DFT results

| Compound | Space group | System | observed | Method | Remark | Result |
|---|---|---|---|---|---|---|
| GaS | Pnnm | started as Pnnm | GaS (P63/mmc): formation enthalpy -46.4 kcal/mol (298 K, combustion calorimetry) | DFT (PBEsol) | - | formation enthalpy -0.60 eV/atom |
| Ga5In3S3Se5 | P3m1 | P = 2 GPa | - | HSE06+D3 | - | lattice constant a 3.754 Å; c lattice constant 31.44 Å; crystallographic density Dx 5.124 g/cc; ⟨dNN⟩ 2.460 Å; shortest S–X distance (X in the first shell) 2.373 Å; longest S–neighbour distance in the first coordination sphere 2.482 Å |
| In2S3Sn3Te3 | R3m | lattice fixed to that of In2Ge3S3Te3 | - | r²SCAN+rVV10 | - | electronic DOS in a window of about ±0.4 eV centered on the Fermi energy 0.283 states/eV per atom |
| Cu2GeSTe3Zn | Cm | biaxially strained by +2.4% in the (001) plane | - | r2SCAN meta-GGA | - | electronic DOS in a window of about ±0.2 eV centered on the Fermi energy 0.041 states/eV per atom; strain energy per atom 6.203 meV atom⁻¹; mean in-plane normal stress in the tension-positive convention 1.652 GPa |
| Ni7Zn3 | C2/m | spin-paired calculation | - | optB86b-vdW | doubtful: it includes the strain energy of another functional's geometry | total energy relative to the FM-initialised calculation 4.75 meV per Ni atom |
| Bi2S7Sr2 | Imma | - | - | DFT-LDA | doubtful | electronic DOS in a window of about ±0.4 eV centered on the Fermi energy 0.236 states/eV per atom |
| Nb6Ta | I4/mmm | biaxially strained by +1.6% in the (001) plane | - | DFT (PBEsol) | doubtful | strain energy per atom 5.551 meV atom⁻¹ |
| cubic spinel zinc gallium oxide | - | ε_[001] = +0.8%, uniaxial | - | HSE06 hybrid DFT | - | cell volume per atom 10.4 Å³ per atom |
| ordered As2Te1.5S1.5 | Cm | - | - | HSE06+D3(BJ) | - | theoretical E_gap 1.18 eV |
| FeMn | P-6m2 | P-6m2 configuration, 64% heteroatomic pairs | - | HSE06 hybrid DFT | doubtful: it includes the strain energy of another functional's geometry | configurational energy (P-3m1 ordering taken as zero) -1792 meV atom⁻¹ |
| PbS4Sr3 | P4/mmm | - | - | HSE06 hybrid DFT | - | theoretical direct band gap 1.872 eV |
| Ni3In2Bi | P6/mmm | +0.75% biaxial strain in the (0001) plane | - | DFT (PBEsol) | - | electronic DOS in a window of about ±0.2 eV centered on the Fermi energy 0.703 states/eV per atom; strain energy per atom 1.231 meV atom⁻¹; mean in-plane normal stress in the tension-positive convention 1.692 GPa |
| CoIrScSn | F-43m | - | - | DFT (PBEsol) | - | second-order elastic constant C12 144.3 GPa; second-order elastic constant C44 96.57 GPa; maximum spin magnetic moment on a single atom 0.984 μ_B; ν_VRH 0.319; polycrystalline longitudinal elastic wave velocity vl 4.960 km s⁻¹; vt (polycrystal) 2.557 km s⁻¹ |
| Mn2Fe3Pt2Co | Pmm2 | - | - | HSE06 hybrid DFT | - | theoretical E_gap 0.00 eV |
| CuAlTe2 | I-42d | - | - | DFT (PBEsol) | - | cell volume per atom 26.9 Å³ per atom |
| FeHf2Ir3 | Cmmm | - | - | PBEsol+DMFT | - | max. long-lived d moment (PM state) 2.307 μ_B; largest unscreened (instantaneous) d-shell local moment 2.595 μ_B |
| beta-acetonitrile (ethanenitrile) | - | - | - | HSE06+D3 | - | theoretical E_gap 8.22 eV |
| AlFeLa2O6 | C2/m | - | - | MACE-MPA-0 (machine-learned potential) | without LO-TO splitting | highest phonon wavenumber at q = 0 (without LO–TO splitting) 586 cm-1 |
| HfTa3Zr4 | Cmmm | - | - | SCAN | doubtful: it includes the strain energy of another functional's geometry | formation enthalpy 0.18 eV/atom |
| vanadium(IV) selenide | R3m | - | - | DFT-LDA | - | net spin moment 0.11 μB/atom |
| TiVB6 | Cm | - | - | HSE06 hybrid DFT | - | bulk modulus 266 GPa |
| W2TiSiC4 | P3m1 | - | - | OFR2 | - | formation enthalpy 0.14 eV/atom |
| As4CaO8Sr | Cm | - | - | DFT-LDA | - | theoretical direct band gap 3.507 eV |
| AlTi2W | P4/mmm | - | - | DFT (PBEsol) | - | Debye temperature derived from elastic moduli 413.6 K |